LiCaRuGa3 (space group R3m) by optB88-vdW → electronic density of states near the Fermi level (within about 0.4 eV) 0.523 states/eV per atom
ZrPt3S8 (space group P-3m1), on the lattice of Hf3ZrS8 by r2SCAN+D3(BJ) (remark: without LO-TO splitting) → highest optical phonon frequency at Γ 334 cm-1
TaRh7 (space group Fm-3m) by DFT-HSE06 → ΔH_f -0.35 eV atom⁻¹
Heusler TiRu2Ga (space group Fm-3m) by HISS → electronic density of states near the Fermi level (within about 0.2 eV) 0.610 states/eV per atom, average electron speed at the Fermi level 4.045 10⁵ m/s